formula	system	method	remark	result
the reaction Ru(CH2CHCHCH2)(PhEt)* → Ru(CH2CHCHCH)(PhEt)* + H* on Ru(10-15) precovered with 5.9 NH per nm²	1.69 nm² cell, PhEt: ethylbenzene	harmonic transition-state theory on RPBE//rev-vdW-DF2	the layer rearranges into a higher form than its reference, and a lower one may exist; the search may have missed a lower arrangement of the layer; may be too fast, as any rise to the separated fragments isn't counted	log10(reaction probability per collision from the gas) at 300 °C, site blocking by the layer ignored -14.0
N2H4(ads) → NH2NH(ads) + H(ads) on Mo(321) at a F precoverage of 10.8 nm⁻²	1.11 nm² cell	harmonic transition-state theory on optB88-vdW//rev-vdW-DF2	the same calculation in rev-vdW-DF2 missed its lab check on clean surfaces' barriers; any barrier to entering the layer is left out	log10(reaction probability per collision from the gas) at 300 °C, site blocking by the layer ignored -0.4
Rh(acac)3* ⟶ Rh(CH3C(O)CHC(CH2)O)(acac)2* + H* over Rh(111) at a precoverage of 11.4 Al nm⁻²	1.57 nm² cell, acac: acetylacetonate	harmonic transition-state theory on rev-vdW-DF2	this method missed its lab check on clean surfaces' barriers; the layer has a lower arrangement that the search missed; the surface itself rearranges; the search may have missed a lower arrangement of the layer; may be too fast, as any rise to the separated fragments isn't counted	log10 of the fraction of gas-phase collisions with the surface that lead to reaction at 300 °C 0.0